asymmetric 71° grain boundary (1 0 1)/(-4 3 -5) in D022 Al3Ti; r²SCAN; radius of the largest interstitial hole, to the nearest nucleus 2.22 Å
Σ9 (110) twist grain boundary in bcc W; r²SCAN; radius of the largest interstitial hole, to the nearest nucleus 2.04 Å
Σ43 (556)[1-10] symmetric tilt grain boundary in bcc Ta; r²SCAN (remark: a lower structure may exist; may depend on the cell's size); radius of the largest interstitial hole, to the nearest nucleus 2.13 Å
Σ37 (750)[001] symmetric tilt grain boundary in fcc Cu; r²SCAN; radius of the largest interstitial hole, to the nearest nucleus 1.97 Å
the (113) twin boundary in C54 TiSi2, with a the shortest axis and c the longest; r²SCAN; radius of the largest interstitial hole, to the nearest nucleus 2.13 Å
(224̄5) TB in WC-type TaN; r²SCAN (remark: a lower structure may exist); radius of the largest interstitial hole, to the nearest nucleus 2.53 Å
fcc Al Σ33(118)/[11̄0] symmetric tilt boundary; r²SCAN; radius of the largest interstitial hole, to the nearest nucleus 2.42 Å
asymmetric 48.6° grain boundary (2 -5 0)/(-14 -1 8) (Σ87) in fcc Rh; r²SCAN; radius of the largest interstitial hole, to the nearest nucleus 2.15 Å
(101)[010] symmetric tilt grain boundary in θ-CuAl2; r²SCAN (remark: a lower structure may exist); radius of the largest interstitial hole, to the nearest nucleus 2.37 Å
Σ33 (714)[11-2] symmetric tilt grain boundary in diamond-cubic Si; r²SCAN (remark: may depend on the cell's size); radius of the largest interstitial hole, to the nearest nucleus 2.77 Å
the Σ19 (532)[-111] symmetric tilt grain boundary in bcc Mo; r²SCAN; radius of the largest interstitial hole, to the nearest nucleus 2.05 Å
Σ11 (995)/(3̄ 3̄ 13) ATGB (tilt axis [11̄0]) in fcc-Ir; r²SCAN; radius of the largest interstitial hole, to the nearest nucleus 2.13 Å